Crystal	Symmetry	Method	Arithmetic mean of the phonon frequencies [1/cm]	Debye temperature from the mean phonon frequency [K]	Largest phonon band gap [1/cm]	ZPVE [meV atom⁻¹]	Specific heat c_v at 298 K [J/g·K]
Hg₂Ge₂As₃P	#5	r2SCAN+rVV10	164	315	39	30.5	0.232